First-principles data

ordered Ba0.5Ca0.5TiO3 (space group Fm-3m), (111)-plane biaxial strain: +1.5%, cell clamped out of plane / rigid-ion Morse (force field) / E(ε) − E(0) 6.892 meV per atom / ⟨σ∥⟩ (tension positive) 5.843 GPa
HgZn2Sn3P6 (space group P-4m2), (001)-plane biaxial strain: +3%, cell clamped out of plane / DFT (PBE) / E(ε) − E(0) 17.66 meV per atom / ⟨σ∥⟩ (tension positive) 3.684 GPa
Fe3In2 (space group R-3m), +1% biaxial strain in the (0001) plane / PET-OMat-S (machine-learned potential) / E(ε) − E(0) 2.073 meV per atom / ⟨σ∥⟩ (tension positive) 2.006 GPa
Mg5ZnO6 (space group Cmmm), +0.5% biaxial strain in the (001) plane / PET-OMat-S (machine-learned potential) / E(ε) − E(0) 0.416 meV per atom / ⟨σ∥⟩ (tension positive) 1.361 GPa
NaAuC2N2 (space group R-3), (0001)-plane biaxial strain: +1% / SevenNet-l3i5 (machine-learned potential) / E(ε) − E(0) 0.265 meV per atom / ⟨σ∥⟩ (tension positive) 0.228 GPa
paraelectric LiNbO3, (0001)-plane biaxial strain: -4.5%, cell clamped out of plane / DFT (PBEsol) / E(ε) − E(0) 58.40 meV per atom / ⟨σ∥⟩ (tension positive) -21.57 GPa
ZnTlGaO4 (space group R3m), +2% axial strain in the [11-20] direction / PET-OMAD-S (machine-learned potential) / E(ε) − E(0) 1.753 meV per atom / σ_uniaxial (tensile > 0) 2.267 GPa
Ba3HfTi2O9 (space group Cm), -2.25% biaxial strain in the (001) plane / DFT (PBEsol) / E(ε) − E(0) 15.56 meV per atom / ⟨σ∥⟩ (tension positive) -8.639 GPa
ilmenite NaSbO3, (0001)-plane biaxial strain: -1% / DFT (PBEsol) / E(ε) − E(0) 2.574 meV per atom / ⟨σ∥⟩ (tension positive) -2.903 GPa
Mn3NiN (space group Pm-3m), -1.5% axial strain in the [001] direction / SevenNet-l3i5 (machine-learned potential) / E(ε) − E(0) 1.009 meV per atom / σ_uniaxial (tensile > 0) -2.119 GPa
TiMo3S8 (space group P-6m2), (0001)-plane biaxial strain: -3% / PBE+D3(BJ) / E(ε) − E(0) 28.16 meV per atom / ⟨σ∥⟩ (tension positive) -8.785 GPa
B20 CoSi (space group P213), +1% biaxial strain in the (001) plane, other dimensions held / GFN1-xTB (tight binding) / E(ε) − E(0) 3.138 meV per atom / ⟨σ∥⟩ (tension positive) 4.207 GPa
ordered Sn0.5Ge0.5O2 (space group Pmn21), +1.12% shear deformation between [001] and [100] / rigid-ion Morse (force field) / E(ε) − E(0) 0.490 meV per atom / shear component of the stress tensor 1.314 GPa
Hf2Zr2C3N (space group R-3m), (10-10)-plane biaxial strain: +1.6%, cell clamped out of plane / PET-OMat-S (machine-learned potential) / E(ε) − E(0) 10.92 meV per atom / ⟨σ∥⟩ (tension positive) 8.361 GPa
ordered In0.75Al0.25Sb (space group Pm), -1% axial strain in the [100] direction / DFT (PBE) / E(ε) − E(0) 0.527 meV per atom / σ_uniaxial (tensile > 0) -0.474 GPa
Cd7S6Se (space group R3m), -1.5% biaxial strain in the (0001) plane / PET-OMAD-S (machine-learned potential) / E(ε) − E(0) 3.395 meV per atom / ⟨σ∥⟩ (tension positive) -1.439 GPa